Simulation summary

1. GdGaO3 (C2/m), (001) slab, 17.3 Å thick: PBEsol VBM depth below vacuum 5.34 eV
2. MoSSe (Pm), sheet, 2 ML: HSE06@PBE (remark: doubtful) E_vac − E_CBM 3.95 eV